DFT results

* Sc₂GeTe₄ (C2/m), temperature: 300: DFT (r2SCAN) r2SCAN BTE lattice thermal conductivity along c at room temperature 0.90 W/(m K)
* YPt2Ge (Pnma): DFT (r2SCAN) upshift of the highest-wavenumber Raman line at 1% compressive linear strain 13.16 1/cm
* Ga₂Al₂GeO₈ (C2/m): DFT (r2SCAN) cell volume per atom 10 A^3/atom
* ordered Ga₀.₇₅Al₀.₂₅N (Pm): r2SCAN with the gap of HSE06, with independent particles n_max at 532 nm 2.25